DFT (r2SCAN) run on Y₂MgGa₂ [P4/mbm, no. 127] finished: mass density = 4.86 g/cc, decomposition energy (negative if stable) = 18 meV atom⁻¹, cohesive energy Ec = 3.76 eV/atom, electronic DOS g(EF) = 0.58 per eV per atom